Calculated properties

| Crystal | Symmetry | System | experiment | Method | Remark | Result |
|---|---|---|---|---|---|---|
| Fe6CdSi | R-3m | - | - | DFT-r2SCAN | - | density 7.832 g/cm³; mean distance to the nearest neighbour 2.395 Å; lattice constant a 4.164 Å; lattice constant c 20.15 Å; mean distance from the Cd site to its 14 nearest neighbours 2.758 Å |
| V3TeSe5 | Cm | - | - | r2SCAN+D3(BJ) | doubtful: a missing or small moment may come from starting with too little spin, or none | density 6.140 g/cm³; mean distance to the nearest neighbour 2.435 Å; lattice constant a 13.48 Å; lattice constant b 3.362 Å; lattice constant c 8.576 Å; mean distance from the V site to its first shell of neighbours 2.496 Å |
| W3Pb | Pm-3n | - | - | DFT-r2SCAN | - | density 18.18 g/cm³; mean distance to the nearest neighbour 2.664 Å; lattice constant a 5.175 Å; mean distance from the Pb site to its 12 nearest neighbours 2.893 Å |
| Sc2VPO8 | Amm2 | - | - | DFT-r2SCAN | - | density 3.339 g/cm³; mean distance to the nearest neighbour 1.692 Å; lattice constant a 6.602 Å; lattice constant b 5.505 Å; lattice constant c 8.206 Å; mean distance from the P site to its 4 nearest neighbours 1.545 Å |
| ordered Cd0.5Zn0.5Te | Pmn2_1 | - | - | DFT-HSE06 | - | density 5.619 g/cm³; mean distance to the nearest neighbour 2.701 Å |
| CaPtN | P4_2/mmc | - | - | DFT-r2SCAN | - | density 8.178 g/cm³; mean distance to the nearest neighbour 2.124 Å; lattice constant a 3.783 Å; lattice constant c 7.071 Å; mean distance from the Ca site to its 4 nearest neighbours 2.589 Å |
| Cr6C5 | C2/m | - | - | DFT-PBEsol | - | density 6.283 g/cm³; mean distance to the nearest neighbour 1.886 Å; lattice constant a 4.948 Å; lattice constant b 8.589 Å; lattice constant c 4.912 Å; β of the conventional cell 109.6 ° |
| LiB3S5 | P1 | - | - | DFT-HSE06 | - | density 2.001 g/cm³; mean distance to the nearest neighbour 1.883 Å; lattice constant a 5.364 Å; lattice constant b 6.052 Å; lattice constant c 6.029 Å; mean distance from the Li site to its 16 nearest neighbours 3.436 Å |
| AsSI | P-1 | - | - | rVV10 | - | density 4.365 g/cm³; mean distance to the nearest neighbour 2.530 Å; lattice constant a 4.008 Å; lattice constant b 6.739 Å; lattice constant c 7.127 Å; mean distance from the I site to its 3 nearest neighbours 3.145 Å |
| ordered Cu2PBr0.5Cl0.5 | I-4 | - | - | DFT-r2SCAN | - | density 4.657 g/cm³; mean distance to the nearest neighbour 2.269 Å; lattice constant a 5.598 Å; lattice constant c 9.818 Å; mean distance from the Cu site to its 2 nearest neighbours 2.204 Å |
| SrNi2Ga2 | I4/mmm | - | - | DFT-r2SCAN | - | density 6.299 g/cm³; mean distance to the nearest neighbour 2.551 Å; lattice constant a 4.157 Å; lattice constant c 10.51 Å; mean distance from the Ga site to its 4 nearest neighbours 2.363 Å |
| KHfCl3 | P63/mmc | - | - | DFT-r2SCAN | - | density 4.175 g/cm³; mean distance to the nearest neighbour 2.770 Å; lattice constant a 7.449 Å; lattice constant c 5.362 Å; mean distance from the Hf site to its 8 nearest neighbours 2.634 Å |
| Sr2IrPtO6 | P-3m1 | - | - | DFT-PBEsol | - | density 7.907 g/cm³; mean distance to the nearest neighbour 2.150 Å; lattice constant a 5.356 Å; lattice constant c 5.567 Å; mean distance from the Sr site to its 6 nearest neighbours 2.679 Å |
| Nb4Ag | I4/m | - | - | DFT-r2SCAN | - | density 8.807 g/cm³; mean distance to the nearest neighbour 2.823 Å; lattice constant a 7.268 Å; lattice constant c 3.423 Å; mean distance from the Nb site to its 14 nearest neighbours 3.051 Å |
| Cs2SiH6 | Fm-3m | -2% uniaxial strain along [001] | - | DFT-HSE06 | - | density 3.230 g/cm³; mean distance to the nearest neighbour 1.926 Å; shortest distance from Si to its first shell of neighbours 1.605 Å; longest distance from Si to its first shell of neighbours 1.607 Å; mean transverse strain 0.583 % |
| Cu2SiTe3 | Cm | Imm2 order | Cu2SiTe3 (phase not stated): density = 5.47 g/cm³ | DFT-r2SCAN | - | density 5.720 g/cm³; mean distance to the nearest neighbour 2.537 Å |
| W3VSe3Te5 | P3m1 | - | - | r2SCAN+rVV10 | - | density 8.569 g/cm³; mean distance to the nearest neighbour 2.626 Å; lattice constant a 3.467 Å; lattice constant c 27.51 Å; mean distance from the W site to its 6 nearest neighbours 2.665 Å |
| ordered FeI2.5Br0.5 | Cm | - | - | r2SCAN+rVV10 | - | density 5.033 g/cm³; mean distance to the nearest neighbour 2.688 Å; lattice constant a 6.948 Å; lattice constant b 11.79 Å; lattice constant c 7.054 Å; β of the conventional cell 109.3 ° |
| TeSe | P63mc | - | - | DFT-PBEsol | - | density 4.037 g/cm³; mean distance to the nearest neighbour 2.727 Å; lattice constant a 4.571 Å; shortest distance from Te to another atom 2.727 Å |
| Sc3SbO3 | C2/m | - | - | DFT-PBEsol | - | density 4.825 g/cm³; mean distance to the nearest neighbour 2.189 Å; lattice constant a 12.22 Å; lattice constant b 3.482 Å; lattice constant c 11.09 Å; β of the conventional cell 117.3 ° |
| ordered WVS2.5Te1.5 | P3m1 | - | - | r2SCAN+D3(BJ) | - | density 6.905 g/cm³; mean distance to the nearest neighbour 2.465 Å; lattice constant a 3.307 Å; lattice constant c 25.72 Å; mean distance from the V site to its 6 nearest neighbours 2.511 Å |
| ordered TlAgSe0.5S0.5 | I-4m2 | - | - | DFT-r2SCAN | - | density 8.175 g/cm³; mean distance to the nearest neighbour 2.861 Å; lattice constant a 8.506 Å; lattice constant c 16.52 Å |
| ordered Ga0.5Al3.5NAs3 | Pm | - | - | DFT-r2SCAN | - | density 3.944 g/cm³; mean distance to the nearest neighbour 2.199 Å; lattice constant a 6.570 Å; lattice constant b 3.818 Å; lattice constant c 12.56 Å; β of the conventional cell 100.5 ° |
| Lu2Co3NiSi4 | Ibam | Ibam order with 50% unlike pairs | - | DFT-r2SCAN | - | density 8.296 g/cm³; mean distance to the nearest neighbour 2.382 Å; lattice constant a 5.395 Å; lattice constant b 10.75 Å; lattice constant c 9.632 Å |